Simulation summary

gas-phase reaction BH3(thf) → BH3 + THF, thf: tetrahydrofuran | ωB97M(2)//PBE0-D3(BJ) (remark: this method missed its lab check) | DH_298 (bond dissociation enthalpy): 89.2 kJ mol⁻¹